Computed values

When the (010) surface of Li2PdO2 (Immm) (3.8 Å film) is calculated with DFT (PBEsol), the IP is 3.88 eV. We ran DFT (PBE) on neutral interstitial Br in vacancy-ordered double perovskite rubidium hexabromoplatinate(IV) (calculated in a cell of 36 atoms) and found that its largest host-atom relaxation distance is 0.692 Å. When B substituting for Ge in chalcopyrite cadmium germanium diarsenide (1 out of 8) is calculated with r2SCAN+rVV10 (remark: doubtful: it includes the strain energy of another functional's geometry), the energy of substitution is 1.20 eV. We ran DFT (PBE) on F substituting for C (site 1 of 2) in ε-tungsten hemicarbide (1 out of 9) and found that its lattice parameter a is 5.337 Å, its cell length c is 4.716 Å, its ⟨dNN⟩ (dopant site, 6-fold coordination) is 2.283 Å and its per-atom volume change ΔV/V0 is 2.089 %.